Computed values

When AlMe2(OiPr) adsorbed on hydroxylated monoclinic HfO2(001), with 7.6 bridging OH per nm² (coverage 0.95 per nm², intact) is calculated with r2SCAN+rVV10, the shortest bond from adsorbate O to surface Hf is 2.22 Å, the shortest bond from adsorbate Al to surface O is 1.82 Å, the largest change in Al-O bond length on adsorption is 0.132 Å, the largest change in Al-C bond length on adsorption is 0.046 Å and the largest change in C-O bond length on adsorption is 0.032 Å.